Computed values

## MnAl (space group No. 221), uniaxial strain ∥ [111]: +1.5%, transverse dimensions constant
PBEsol+SOC results
density of states within about 0.2 eV of the Fermi level: 1.058 states/eV per atom
largest spin moment on one atom: 1.860 μB
largest orbital moment on one atom, in size: 0.040 μB
measured: unstrained MnAl (τ, P4/mmm): ordered moment = 1.94 μB (for Mn)

## MoSn2S2Se4 (space group No. 12)
v2-sregTM results
density of states within about 0.2 eV of the Fermi level: 0.337 states/eV per atom
largest spin moment on one atom: 1.438 μB

## V4TaIr5 (space group No. 123)
r²SCAN results
density of states within about 0.2 eV of the Fermi level: 1.013 states/eV per atom

## In2BiSe (space group No. 123)
optB86b-vdW results
density of states within about 0.2 eV of the Fermi level: 0.385 states/eV per atom
mean Fermi velocity: 9.041 10⁵ m/s

## Sc4RhCu2Al (space group No. 166)
GGA-PBEsol results
density of states within about 0.2 eV of the Fermi level: 0.627 states/eV per atom

## PtNi2CuGa4 (space group No. 99)
LDA results
density of states within about 0.2 eV of the Fermi level: 0.365 states/eV per atom

## SnNS3 (space group No. 148), uniaxial [11-20] strain of -3.6%
HSE results
density of states within about 0.2 eV of the Fermi level: 0.148 states/eV per atom

## SnGe (space group No. 12), (001) in-plane biaxial strain of +1.6%, no out-of-plane cell relaxation
r²SCAN results
density of states within about 0.2 eV of the Fermi level: 0.024 states/eV per atom
energy relative to the unstrained cell: 5.324 meV/atom
mean in-plane stress, positive in tension: 1.943 GPa

## Fe2WCSn (space group No. 123), +1% isotropic strain within the (001) plane
BLYP results
density of states within about 0.2 eV of the Fermi level: 0.605 states/eV per atom
spin polarisation near the Fermi level: -47.42 %
largest spin moment on one atom: 1.928 μB

## 2H-NbS2, uniaxial [1-100] strain of +1.5%
rev-vdW-DF2 results
density of states within about 0.2 eV of the Fermi level: 0.918 states/eV per atom
energy relative to the unstrained cell: 1.982 meV/atom
uniaxial stress, positive in tension: 2.359 GPa

## PbZn2SnSe4 (space group No. 47)
MVS results
density of states within about 0.2 eV of the Fermi level: 0.191 states/eV per atom

## Mn2IrNi3Ga2 (space group P-4m2)
GGA-PBEsol results
density of states within about 0.2 eV of the Fermi level: 0.575 states/eV per atom
spin polarisation near the Fermi level: 14.29 %
largest spin moment on one atom: 3.211 μB
orbital moment of the most magnetic element: 0.049 μB
shear modulus (Hill average): 73.00 GPa
Young's modulus (Hill average): 194.5 GPa

## alpha-Sn (space group No. 227)
MS2 results
density of states within about 0.2 eV of the Fermi level: 0.037 states/eV per atom

## Mn4Ru3Al (space group Immm)
MVS results
density of states within about 0.2 eV of the Fermi level: 1.148 states/eV per atom
spin polarisation near the Fermi level: 37.95 %
largest spin moment on one atom: 3.387 μB

## Cd3HgSe4 (space group Pm-3m)
HSE results
density of states within about 0.2 eV of the Fermi level: 0.151 states/eV per atom

## HfRh5 (space group No. 65), P = 8 GPa
LDA (VWN) results
density of states within about 0.2 eV of the Fermi level: 1.105 states/eV per atom

## Hf2Pd3Au4 (space group No. 12)
r2SCAN+SOC results
density of states within about 0.2 eV of the Fermi level: 0.297 states/eV per atom

## AlAuB4 (space group No. 191), P = 12 GPa
WC+SOC results
density of states within about 0.2 eV of the Fermi level: 0.124 states/eV per atom

## Sc2GeSe (space group P3m1)
LDA results
density of states within about 0.2 eV of the Fermi level: 0.576 states/eV per atom

## Sr2NiPdTe4 (space group C2/m)
r²SCAN results
density of states within about 0.2 eV of the Fermi level: 0.286 states/eV per atom

## Sc2TiN3 (space group P-3m1), on the lattice of Sc2HfN3
r²SCAN results
density of states within about 0.2 eV of the Fermi level: 0.254 states/eV per atom

## Ag2CoSiTe4 (space group No. 121), +2.4% isotropic strain within the (001) plane
GGA-PBEsol results
density of states within about 0.2 eV of the Fermi level: 0.711 states/eV per atom
spin polarisation near the Fermi level: -25.45 %
largest spin moment on one atom: 1.466 μB
energy relative to the unstrained cell: 4.003 meV/atom
mean in-plane stress, positive in tension: 0.959 GPa

## InAl2C (space group R-3m)
HISS results
density of states within about 0.2 eV of the Fermi level: 0.098 states/eV per atom

## YGa3 (space group Pm-3m), -3% biaxial strain in the (001) plane, other dimensions held
GGA-PBEsol results
density of states within about 0.2 eV of the Fermi level: 0.403 states/eV per atom
energy relative to the unstrained cell: 23.18 meV/atom
mean in-plane stress, positive in tension: -6.727 GPa

## AgInSn5 (space group P4/mmm)
r²SCAN results
density of states within about 0.2 eV of the Fermi level: 0.507 states/eV per atom

## MnGaAl2 (space group I4/mmm)
LDA results
density of states within about 0.2 eV of the Fermi level: 0.441 states/eV per atom
mean Fermi velocity: 3.455 10⁵ m/s
spin polarisation near the Fermi level: -12.06 %
shear modulus (Hill average): 77.81 GPa
Young's modulus (Hill average): 195.6 GPa
elastic constant C11: 217.3 GPa

## TaSn2S6 (space group R-3), +1.5% shear strain between [11-20] and [0001]
HSE results
density of states within about 0.2 eV of the Fermi level: 0.190 states/eV per atom

## TiMoTaC3 (space group P3m1)
HSE results
density of states within about 0.2 eV of the Fermi level: 0.255 states/eV per atom

## Hf2V2C3 (space group C2/m)
vdW-DF3-opt1 results
density of states within about 0.2 eV of the Fermi level: 0.415 states/eV per atom

## Ni6BBi2 (space group No. 225), uniaxial strain ∥ [110]: +1%, transverse dimensions constant
GGA-PBEsol results
density of states within about 0.2 eV of the Fermi level: 0.906 states/eV per atom
energy relative to the unstrained cell: 0.641 meV/atom
uniaxial stress, positive in tension: 1.734 GPa

## CuO2 (space group No. 166)
r2SCAN+D3(BJ) results
density of states within about 0.2 eV of the Fermi level: 0.892 states/eV per atom
mean Fermi velocity: 2.260 10⁵ m/s
energy relative to the Cmcm structure: -8.66 meV/atom

## Mo6SnPb (space group No. 200), +1.5% isotropic strain within the (001) plane
MGGAC results
density of states within about 0.2 eV of the Fermi level: 0.566 states/eV per atom